Ga8Se3S5 (No. 8) by r2SCAN+D3(BJ) (remark: doubtful: it includes the strain energy of another functional's geometry) => energy of mixing from GaSe and GaS in the P63/mmc structure 6.274 meV/atom